elementary step CH$_{3}$CH$_{2}$I* → CH$_{2}$CH$_{2}$I* + H* on Cl-covered Rh(111) with 6.0 preadsorbed Cl atoms per nm², 1.01 nm² cell by optB88-vdW//rev-vdW-DF2 (remark: the same calculation in rev-vdW-DF2 missed its lab check on clean surfaces' barriers; any barrier to entering the layer is left out) -> saddle-point energy with respect to the gaseous reactant 0.13 eV
the reaction chd* → cyclo[CH2CHCHCHCHCH]* + H* on Mo(110) precovered with 3.6 PF3 per nm², 1.12 nm² cell, chd: 1,3-cyclohexadiene by optB88-vdW//rev-vdW-DF2 (remark: the same calculation in rev-vdW-DF2 missed its lab check on clean surfaces' barriers; any barrier to entering the layer is left out) -> saddle-point energy with respect to the gaseous reactant -2.35 eV
loss of one H atom from adsorbed CH$_{3}$CH(CH$_{3}$)OH to the Ru(0001) surface, leaving CH$_{3}$CH(CH$_{2}$)OH* and H*, at a CH$_{2}$CHCH$_{2}$ precoverage of 2.9 per nm², 1.02 nm² cell by RPBE//rev-vdW-DF2 (remark: any barrier to entering the layer is left out) -> saddle-point energy with respect to the gaseous reactant 1.73 eV